Computed values

## GaN (gallium nitride), (Cd_Ga–Al_Ga) defect complex, charge 0, spin 1/2, about Cs symmetry, nucleus: Cd with 4 N at 2.14 to 2.26 Å, part of the defect, 2.26 Å from the atom with the most spin
HSE06 results
site spin magnetisation (Voronoi-cell integration): 0.043 electrons
atomic s spin population ρ_s (PAW sphere): -0.016 electrons
p contribution to the site's PAW-sphere spin magnetisation: 0.024 electrons
N_d↑ − N_d↓ in the atom's PAW sphere: 0.041 electrons
N_f↑ − N_f↓ in the atom's PAW sphere: 0.003 electrons

## 3C-silicon carbide [F-43m], Mg_Si, 3C polytype, charge 0, spin 1, about C3v symmetry, nucleus: Si with 4 C at 1.86 to 1.89 Å, 1.86 Å from the atom with the most spin, mean of 6 alike
DD-PBE0 on HSE06 geometries results
site spin magnetisation (Voronoi-cell integration): 0.006 electrons

## GaP (gallium phosphide), Au_Ga, charge -1, spin 1/2, about Cs symmetry, nucleus: Ga with 4 P at 2.32 to 2.37 Å, 5.95 Å from the atom with the most spin
HSE06 results
site spin magnetisation (Voronoi-cell integration): 0.011 electrons
atomic s spin population ρ_s (PAW sphere): 0.003 electrons
p contribution to the site's PAW-sphere spin magnetisation: 0.009 electrons
N_d↑ − N_d↓ in the atom's PAW sphere: 0.002 electrons

## AlN (aluminum nitride), (V_N–Zn_Al) defect complex, charge -1, spin 1/2, about Cs symmetry, nucleus: Al with 3 N at 1.88 to 1.91 Å, with the most spin
HSE06 results
site spin magnetisation (Voronoi-cell integration): 0.196 electrons
atomic s spin population ρ_s (PAW sphere): 0.032 electrons
p contribution to the site's PAW-sphere spin magnetisation: 0.046 electrons
N_d↑ − N_d↓ in the atom's PAW sphere: 0.005 electrons